Computed values

According to ωB97X-D3(BJ), gaseous c-C6H12⁺ (doublet, cation of: cyclohexane) has a minimum Hirshfeld group charge q(CH2) of 0.12 e, a highest Hirshfeld charge on any CH2 group of 0.21 e, a min. Hirshfeld spin on one CH2 group of 0.09 and a highest CH2 group spin population (Hirshfeld) of 0.23.